First-principles data

## cubic double perovskite Sr2AlTaO6
r2SCAN results
energy given off on taking up solid Si: 0.69 eV per Si atom
mass that the first step takes up as Si: 10.8 %